Simulation summary

formula & case & method & quadrupole coupling constant of ⁶⁷Zn [MHz] & spin density integrated over the atom's Voronoi cell [electrons] \\
\hline
B4 ZnO & hydrogen–nitrogen defect pair (H$_\text{i}$–N$_\text{O}$), charge +1, spin 1/2, about Cs symmetry, nucleus: Zn with 3 O at 1.90 to 1.93 Å and 1 H at 2.09 Å, 2.76 Å from the atom with the most spin & r²SCAN on HSE06 geometries & 52.4 & 0.005 \\